Simulation summary

crystal & system & method & remark & relaxation volume of the defect with charge 0 [Å3] & formation energy sensitivity to equibiaxial tensile strain in the (001) plane for the defect with charge 0, ∂E$_{form}$/∂ε [meV/%] & formation energy change per unit tensile strain under [100] uniaxial stress, defect charge 0 [meV/%] \\
\hline
wurtzite GaN & phosphorus substitutional on nitrogen next to a calcium substitutional on gallium, in its lowest form at each charge & DD-r2SCAN & not checked against measurements & 24.2 & -662 & -223 \\